Computed values

Formula; Case; Functional; Remark; Result
a-InGaZnO4 (low density, 5.53 g/cc); "In atom (with a share of the trapped electrons; neighbours O at 2.06, 2.11 and 2.14 Å; nearest metal In at 2.87 Å; 2.76 Å from the defect) at an O vacancy (charge 0; the missing O was bonded to 3 In and 1 Ga; nearest metals In at 2.2 Å, Ga at 2.2 Å, In at 2.4 Å, In at 2.8 Å and In at 3.0 Å)"; LAK ΔSCF on r2SCAN geometries; "not checked against measurements; a learned potential made the glass"; XPS chemical shift ΔEb of the In 3d level relative to its mean in the defect-free film 0.01 eV
gas-phase dissociative electron attachment e⁻ + SiCpH2 → SiH2 + Cp⁻; -; PBE0-D3(BJ)//ωB97X-D3(BJ); not checked against measurements; 0 K thermochemical limit for the reaction 0.48 eV
Σ11 (113) symmetric tilt grain boundary about the [1-10] axis in fluorite CoSi2, with Cu substituting for Si; areal solute density 1.07 atoms/nm²; PBEsol; not checked against measurements; E_seg (best site, relative to the matching site in bulk CoSi2, negative if bound) -1.22 eV
amorphous indium gallium zinc oxide with an atomic ratio of In:Ga:Zn = 1:3:2; O atom (neighbours Ga at 1.87 Å (which has 4 O), Zn at 1.95 Å (4 O), In at 2.15 Å (6 O), In at 2.24 Å (6 O)), sample 2, generated by quenching, no defect introduced; HSE06 ΔSCF on r2SCAN geometries; "not checked against measurements; a learned potential made the glass"; XPS chemical shift ΔEb of the O 1s level relative to its mean in the defect-free film 0.22 eV
fluorinated β-Ga2O3 (010) surface with an F coverage of 11.6 nm⁻²; reaction Ga* + 3 F* + 2 HCOOH(g) → Ga vacancy + GaF(HCOO)2(g) + 2 HF(g) at a top Ga atom (originally bonded to 3 F and 2 O), 1.37 nm² supercell; r2SCAN+rVV10; "this method missed its lab check on which materials etch; the surface is metastable, as it has a lower form"; overall ΔE per removed atom 4.36 eV
amorphous Ta2O5 with 4.7 OH per nm²; "reaction HfCp(OMe)3 → HfC8H14O3(H)* (in which the surface's O-H bond parts, with what it took from the surface in brackets; HfCp(OMe)3 = (cyclopentadienyl)trimethoxohafnium), 1.27 nm² cell, gas at 10 Pa"; transition-state theory on rev-vdW-DF2//r2SCAN+rVV10; "this method missed its lab check on sticking probabilities; from a constrained structure, not a true saddle; includes a rearrangement of the surface; one patch of a glass that a learned potential made; the product can fall back, so it assumes a further step that takes 1 s; the slab has a lower form; with estimated vibrations"; "common logarithm of the net per-site reaction rate in s⁻¹ at 150 °C, competition from other reactions ignored 3.1; common logarithm of the net per-site reaction rate in s⁻¹ at 250 °C, competition from other reactions ignored -1.1; common logarithm of the net per-site reaction rate in s⁻¹ at 350 °C, competition from other reactions ignored -4.1; common logarithm of the net per-site reaction rate in s⁻¹ at 450 °C, competition from other reactions ignored -6.2"
amorphous SiO2 surface with an OH density of 4.1 nm⁻²; reaction OH* + MeSH → SMe* + H2O (MeSH = methanethiol), 1.45 nm² supercell, gas pressure 10 Pa; transition-state theory on rev-vdW-DF2//r2SCAN+rVV10; "this method missed its lab check on sticking probabilities; one patch of a glass that a learned potential made; the adsorbed and transition states count from slightly different forms of the surface; the reference surface relaxed to a lower form; the slab has a lower form"; "common logarithm of the net per-site reaction rate in s⁻¹ at 150 °C, competition from other reactions ignored -12.8; common logarithm of the net per-site reaction rate in s⁻¹ at 250 °C, competition from other reactions ignored -10.5; common logarithm of the net per-site reaction rate in s⁻¹ at 350 °C, competition from other reactions ignored -8.8; common logarithm of the net per-site reaction rate in s⁻¹ at 450 °C, competition from other reactions ignored -7.7"
gas-phase dissociation Al(O)Me → AlO + CH3; -; CCSD(T)//ωB97X-D3(BJ); not checked against measurements; dissociation energy at 0 K 3.12 eV
amorphous Si3N4 terminated with 4.3 F atoms and 4.3 NH groups per nm²; "etch step (*N)SiF3 + H(g) → *NH + SiF3(g) (H• breaking the last Si-N back bond, from the N side; once the site has reacted with 2 HF), at a site with one Si that starts bonded to F at 1.57, F at 1.58, F at 1.58 and N at 1.67 Å, whose 1.67 Å bond breaks, 1.16 nm² cell"; rev-vdW-DF2//r2SCAN+rVV10; "r2SCAN+rVV10 missed its lab check on barriers; a lower path may exist; its edge-sharing tetrahedra may be unusually reactive; one patch of a glass that a learned potential made; one site of one small amorphous model; semilocal DFT tends to lower or remove radicals' barriers; the surface is metastable, as it has a lower form"; "intrinsic activation barrier (referenced to the adsorbed reactants) 1.03 eV; transition-state energy relative to the separated reactants 0.94 eV; ΔE‡_rev (adsorbed products → TS) 1.38 eV; overall reaction barrier, taken as the greatest climb from any state to a later one on the energy profile including desorption 1.03 eV"
hydroxylated (-111) face of monoclinic-phase HfO2 with singly coordinated OH at 2.3 nm⁻² and bridging OH at 2.3 nm⁻²; "band of the rock of CH3 bonded to Si (the higher in wavenumber of 2 such; 3 modes per cell) at the reacting site after the step O-H* + SiMe2(NMe2)2 → O-SiMe2(NMe2)* + HNMe2, 1.3 nm² surface cell"; r2SCAN+rVV10; "such values missed their lab check in r2SCAN+rVV10; the product may have lower forms"; "harmonic wave number of the lowest-energy mode in the band 785 cm^-1; max. harmonic freq. in the band 836 cm^-1; vibrational wavenumber (harmonic, probing field normal to the surface) 796 cm^-1; band position (harmonic, electric vector parallel to the surface) 820 cm^-1"
gas-phase reaction Mo(NtBu)2Et2 → Mo(NtBu)2HEt + C2H4; -; r2SCAN-D4//PBE0-D3(BJ); not checked against measurements; reaction enthalpy at 298 K 118.4 kJ/mol
Mo(110) (clean surface); "Cl atom (bonded to Si, and to Mo of the surface; one of 2 alike) of intact adsorbed Si(nPr)Cl3, at a coverage of 0.89/nm²"; PBEsol ΔSCF on r2SCAN+rVV10 geometries; "its lab check passed, but had no case like this; at best metastable, as a reacted form is lower"; Cl 2p3/2 XPS peak position on a Fermi-referenced binding-energy scale calibrated with one measured line 200.50 eV